Computed values

1. monoclinic ZrO2 [P2_1/c], pair made of a substitutional Sr impurity at the Zr site and an O vacancy (Sr_Zr–V_O), charge +1, spin 1/2, on the O site with 3 Zr at a mean 2.09 Å, about C1 symmetry, nucleus: Zr with 7 O at 2.03 to 2.26 Å, 2.17 Å from the atom with the most spin: hybrid DFT (HSE06) (remark: this charge is never the stable one) quadrupole interaction constant eQV_zz/h for zirconium-91 15.5 MHz, quadrupolar asymmetry parameter η_Q 0.81, integrated spin magnetization in the atom's Voronoi volume -0.006 electrons, s-orbital spin population in the atom's PAW sphere -0.001 electrons, net p-electron spin within the atom's projector augmented-wave sphere 0.001 electrons, N_d↑ − N_d↓ in the atom's PAW sphere -0.007 electrons